When C9H7NaO7 in P-1 is calculated with r2SCAN+rVV10, the elastic modulus c45 is -4.8 GPa, the elastic modulus c46 is -1.4 GPa and the elastic modulus c56 is 4.6 GPa. When Na3Ca4(PO4)3(TeO3) in P63 is calculated with DFT (r2SCAN), the P 3p orbital occupancy per atom is 1.1, the mean energy of the filled phosphorus 3p states measured from the valence band edge is -4.71 eV, the Te 5s orbital occupancy per atom is 1.3, the mean energy of the filled tellurium 5s states measured from the valence band edge is -7.26 eV, the Te 5p orbital occupancy per atom is 1.9 and the mean energy of the filled tellurium 5p states measured from the valence band edge is -3.32 eV. When monoclinic C15H12S8 in No. 14 is calculated with r2SCAN+rVV10 shifted to the HSE06 gap, the index of refraction along b at a wavelength of 589 nm is 1.87, the refractive index for 589 nm light polarised at an angle of 32° to the a-axis is 2.18 and the refractive index n for 589 nm light polarised at 31° to the c axis is 2.24. When trigonal Cs1 F6 Hg1 Rh1 in No. 149 is calculated with r2SCAN shifted to the HSE06 gap, the direct-transition absorption onset at α = 1 × 10⁴ cm⁻¹ is 3.68 eV, the theoretical onset–gap separation (E_onset − E_gap) is 0.11 eV, the direct-transition absorption onset at α = 10 × 10⁴ cm⁻¹ is 3.94 eV, the direct-transition absorption coefficient α(589 nm) is 0.00 per μm and the ideal solar cell efficiency for a 0.5 μm thick absorber with direct absorption only is 0.6 %. We ran DFT (r2SCAN) on tetragonal ordered VW0.5Mo0.5 in No. 123 and found that its electric field gradient V_zz at Mo is -1.10 ×10²¹ V/m², its Mo quadrupolar asymmetry parameter η_Q is 0.00, its Mo quadrupolar coupling magnitude is 0.586 MHz and its frequency of the uppermost Mo NQR line is 0.176 MHz. We ran DFT (r2SCAN) on monoclinic B2 Ca1 H4 O6 in No. 15 and found that its electron density-of-states effective mass is 0.56 m0, its effective DOS N_c (T = 300 K) is 1e+19 cm^-3, its CB1–CB2 separation is 1.30 eV, its valence-band hole effective mass is 3.5 m0, its density of states effective mass of holes is 5.3 m0 and its effective valence band density of states (300 K) is 3.1e+20 cm^-3. We ran r2SCAN+U on trigonal Ac1 F6 Li1 Ni1 in No. 149 and found that its VBM offset between the two spin channels is 0.15 eV and its CBM offset between the two spin channels is 0.47 eV. When trigonal In2 Pt1 Rh3 Y2 in No. 156 is calculated with DFT (r2SCAN), the Y 4d orbital occupancy per atom is 1.9, the centroid of the occupied Y 4d PDOS (E_F = 0) is -2.46 eV, the Rh 4d orbital occupancy per atom is 8.5, the centroid of the occupied Rh 4d PDOS (E_F = 0) is -1.95 eV, the Pt 5d orbital occupancy per atom is 9.0 and the centroid of the occupied Pt 5d PDOS (E_F = 0) is -3.21 eV.